Simulation summary

| compound | symmetry | method | result |
|---|---|---|---|
| MnNiSe2 | No. 51 | r²SCAN+rVV10 | energy above the convex hull of competing phases 28 meV atom⁻¹ |
| dibarium ferrite | No. 121 | r²SCAN+rVV10 | energy above the convex hull of competing phases 66 meV atom⁻¹ |
| AlGaGd | No. 187 | r2SCAN | energy above the convex hull of competing phases 28 meV atom⁻¹; total DOS at the Fermi energy 0.41 per eV per atom |
| silver(II) fluoride | No. 64 | r²SCAN+rVV10 | energy above the convex hull of competing phases -67 meV atom⁻¹ |